Computed values

## monoclinic AlNbO4
G0W0 from r2SCAN (with r2SCAN's spin-orbit coupling added) results
calculated minimum direct band gap (G0W0+SOC): 6.15 eV
calculated E_g,dir − E_g (G0W0+SOC): 0.21 eV